formula & symmetry & functional & remark & highest mode slope [cm-1/GPa] & highest mode Gruneisen parameter & least Gruneisen parameter of modes from 50 cm-1 & bulk modulus [GPa] \\
\hline
Zr2Fe3Ge & P63/mmc & DFT (r2SCAN) & - & 4.8 & 2.08 & 0.96 & 134 \\
V(BF4)F & C2/c & r²SCAN+U & - & 10.0 & 0.19 & -1.7 & 21 \\
ZrSnS3 & Pnma & r²SCAN+rVV10 & - & 5.6 & 0.51 & -0.91 & 30 \\
Sc3GeS2 & Immm & DFT (r2SCAN) & - & 6.8 & 2.16 & 0.3 & 94 \\
La3Ga5O12 & Ia-3d & DFT (r2SCAN) & - & 5.3 & 1.23 & 0.4 & 161 \\
6H hexagonal perovskite Ba3SrTa2O9 & - & DFT (r2SCAN) & - & 7.4 & 0.81 & -0.8 & 89 \\
stannite Cu2CdSnSe4 & I-42m & DFT (r2SCAN) & - & 5.4 & 1.43 & -0.4 & 61 \\
B19 TiPt & - & DFT (r2SCAN) & - & 2.9 & 2.29 & 1.3 & 202 \\
YCo4B4 & P42/nmc & DFT (r2SCAN) & - & 5.8 & 1.64 & 0.3 & 233 \\
Bi3ScO6 & R-3 & DFT (r2SCAN) & - & 3.1 & 0.37 & -0.7 & 75 \\
Y4ZrN5 & I4/m & DFT (r2SCAN) & - & 3.6 & 1.32 & 1.17 & 186 \\
MgZr3N4 & I4/mmm & DFT (r2SCAN) & In frozen waves, with the same functional and other k-points, the mode nearest to the one at 174 cm⁻¹ lies at 200, so that frequency is doubtful & 4.4 & 1.92 & 1.37 & 239 \\